First-principles data

[r2SCAN+rVV10] RhIrTe4 (space group P2/m), 193Ir Mössbauer spectrum: nuclear quadrupole splitting of Ir = 0.83 mm/s, Ir-site V_zz = 5.38 ×10²¹ V/m², η_Q(Ir) = 0.15